Simulation summary

Nb2WAl (P4/mmm) was studied in r2SCAN meta-GGA, where its cell length a equals 3.335 Å, its lattice constant c equals 6.075 Å, its ρ equals 9.747 g cm⁻³, its average nearest-neighbor distance equals 2.798 Å and its mean separation ⟨d⟩ between niobium and its 14 closest neighbors equals 2.990 Å.
ZrNiAuAl (P-6m2) was studied in r2SCAN meta-GGA, where its cell length a equals 4.254 Å, its lattice constant c equals 8.388 Å, its ρ equals 9.445 g cm⁻³ and its average nearest-neighbor distance equals 2.606 Å.
Within HSE06 hybrid DFT, In2Al3As2Sb3 (R3m) (-3% biaxial strain in the (0001) plane) is found to have a cell length a of 4.216 Å, a lattice constant c of 54.02 Å, a ρ of 4.947 g cm⁻³, an average nearest-neighbor distance of 2.582 Å, a smallest first-neighbour distance of indium of 2.609 Å and a longest In bond length in the first coordination shell of 2.821 Å.
Within r2SCAN+D3(BJ), LiHgBr3 (C2/m) (-1% biaxial strain in the (001) plane) is found to have a cell length a of 13.27 Å, a unit-cell edge length b of 3.926 Å, a lattice constant c of 10.96 Å, a ρ of 5.205 g cm⁻³, an average nearest-neighbor distance of 2.597 Å and a smallest first-neighbour distance of lithium of 2.594 Å.
ordered Ga0.25Al0.75N (P3m1) (+0.75% uniaxial strain along [0001]) was studied in r2SCAN meta-GGA, where its cell length a equals 3.121 Å, its lattice constant c equals 10.15 Å, its ρ equals 4.010 g cm⁻³, its average nearest-neighbor distance equals 1.902 Å, its smallest first-neighbour distance of aluminum equals 1.895 Å and its longest Al bond length in the first coordination shell equals 1.903 Å.
LaIrPt (Imma) was studied in DFT (PBEsol), where its cell length a equals 5.402 Å, its unit-cell edge length b equals 5.451 Å, its lattice constant c equals 7.701 Å, its ρ equals 15.41 g cm⁻³ and its average nearest-neighbor distance equals 2.866 Å.
Within r2SCAN meta-GGA, K2MgGeSe4 (I-42m) is found to have a cell length a of 8.068 Å, a lattice constant c of 6.675 Å, a ρ of 3.753 g cm⁻³, an average nearest-neighbor distance of 2.650 Å and a mean separation ⟨d⟩ between selenium and its 2 closest neighbors of 2.497 Å.
Within DFT (PBEsol), Ag2Zn2TeO6 (C2/m) (at 8 GPa) is found to have a cell length a of 5.205 Å, a unit-cell edge length b of 8.992 Å, a lattice constant c of 5.805 Å, a ρ of 7.030 g cm⁻³, an average nearest-neighbor distance of 2.002 Å and a smallest first-neighbour distance of silver of 2.155 Å.